formula & space group & system & functional & ionization potential [eV] \\
\hline
LiInI4O12 & P-1 & ultrathin sheet, thickness of 2 layers & GAM & 6.82 \\